crystal & symmetry & system & functional & result & observed \\
\hline
TaW$_3$N$_6$ & P$\bar{3}$1m, No. 162 & - & r2SCAN meta-GGA & E$_{form}$ -0.42 eV per atom & - \\
ordered Ga$_{0.5}$Al$_{0.5}$GeSe & R3m, No. 160 & - & r2SCAN+rVV10 & E$_{form}$ -0.51 eV per atom & - \\
KTl$_3$Cr$_2$V$_2$F$_{12}$ & P$\bar{4}$m2, No. 115 & neutral missing vanadium atom (Va$_{V}$), at the V-rich extreme & r2SCAN meta-GGA & E$_f$ 0.61 eV & - \\
Cs$_4$NiPtAs$_4$ & Amm2, No. 38 & - & HSE06 hybrid DFT & calculated band-gap energy 1.47 eV & - \\
Ca$_3$VO$_4$ & Pm$\bar{3}$m, No. 221 & - & r2SCAN+U & mass per unit volume 3.80 g/cm3; energy above the lowest-energy combination of other phases 71 meV/atom & - \\
WPO5F & P21/c & - & HSE06+D3 & E$_{form}$ -2.22 eV per atom & - \\
Ru$_4$PoTe$_7$ & R3, No. 146 & - & r2SCAN+rVV10 & net magnetization 0.00 Bohr magnetons per atom & - \\
Sc$_6$B$_8$NF & P3m1, No. 156 & - & GGA-PBEsol & net magnetization 0.00 Bohr magnetons per atom & - \\
Nb2O5 & C2/c & - & r2SCAN meta-GGA & E$_{form}$ -2.88 eV per atom & Nb2O5 (monoclinic): formation enthalpy = -1897 kJ/mol (298 K) \\
HgOS & R3, No. 146 & - & r2SCAN+rVV10 & net magnetization 0.00 Bohr magnetons per atom & - \\
RbSiF$_5$ & C2, No. 5 & (110) facet & r2SCAN+rVV10 & surface energy per unit area 0.18 J/m² & - \\
ZnMoTeO6 & P21212 & - & r2SCAN+rVV10 & stabilisation energy of the self-trapped hole relative to the delocalised hole 0.51 eV; hole polaron level above the VBM 1.37 eV & - \\
Mg3Cu2 & P4132 & - & DFT-LDA & mass per unit volume 4.27 g/cm3; energy above the lowest-energy combination of other phases 67 meV/atom; N(E$_F$) 0.28 per eV per atom & - \\
KBa$_3$Zr$_3$O$_8$F$_3$ & P4/nmm, No. 129 & (001) facet & r2SCAN+rVV10 & surface energy per unit area 0.30 J/m² & - \\
MgSi2O5 & Pbcn & (001) surface & r2SCAN meta-GGA & surface energy per unit area 0.98 J/m² & - \\
TlCdClF$_2$ & P4mm, No. 99 & - & r2SCAN+rVV10 & volume per atom 20.7 A^3/atom & - \\
ScTi$_3$Ni$_3$Pt$_9$ & P4/mmm, No. 123 & neutral missing nickel atom (v$_{Ni}$), at the Ni-rich extreme & r2SCAN meta-GGA & E$_f$ 1.55 eV & - \\
TiSi$_5$O$_{12}$ & P2, No. 3 & - & r2SCAN meta-GGA & volume per atom 13.5 A^3/atom & - \\
Ti$_2$TaN$_3$ & P6$_3$/mmc, No. 194 & (20$\bar{2}$1) facet & r2SCAN meta-GGA & surface energy per unit area 2.74 J/m² & - \\
inverse Heusler Fe$_2$CoGe & - & - & r2SCAN meta-GGA & mass per unit volume 8.76 g/cm3; energy above the lowest-energy combination of other phases 47 meV/atom; cohesive energy 4.58 eV per atom; N(E$_F$) 0.67 per eV per atom & - \\
ordered Cs$_{4.5}$K$_{1.5}$MnW$_2$O$_{12}$ & P$\bar{3}$m1, No. 164 & neutral missing oxygen atom (v$_{O}$), at the O-rich extreme & r2SCAN+U & E$_f$ 1.64 eV & - \\
NiHf6Te8 & R-3 & - & r2SCAN meta-GGA & mass per unit volume 7.32 g/cm3; energy above the lowest-energy combination of other phases 114 meV/atom; cohesive energy 4.83 eV per atom & - \\
SrLaSiO3N & Pnma & - & r2SCAN meta-GGA & bulk modulus K 118 GPa & - \\
CaLaSi2 & Pmmn & - & r2SCAN meta-GGA & mass per unit volume 3.93 g/cm3; energy above the lowest-energy combination of other phases 16 meV/atom; cohesive energy 4.55 eV per atom; N(E$_F$) 0.50 per eV per atom & - \\
BaCa$_2$Pb$_4$S$_7$ & C2/m, No. 12 & - & HSE06 hybrid DFT & calculated band-gap energy 2.36 eV & - \\
Ba9Sr2Si4O19 & I4mm & - & r2SCAN meta-GGA & mass per unit volume 4.78 g/cm3; cohesive energy 5.88 eV per atom & - \\
LiSn$_2$O$_3$(OH)$_3$ & Cm, No. 8 & (010) facet & r2SCAN+rVV10 & surface energy per unit area 1.82 J/m² & - \\
KSc$_3$O$_5$ & Pnma, No. 62 & (103) facet & r2SCAN+rVV10 & surface energy per unit area 1.02 J/m² & - \\
W$_3$Al & Pm$\bar{3}$n, No. 223 & (221) facet & r2SCAN meta-GGA & surface energy per unit area 3.38 J/m² & - \\
Ti$_7$MoN$_8$ & P4/mmm, No. 123 & - & r2SCAN meta-GGA & bulk modulus K 296 GPa & - \\
La$_2$CoScO$_6$ & P2$_1$/c, No. 14 & (112) facet, spin-unpolarized & r2SCAN meta-GGA & ionisation energy 5.13 eV & - \\
CrB-type yttrium monosilicide & - & - & r2SCAN meta-GGA & volume per atom 21.7 A^3/atom & - \\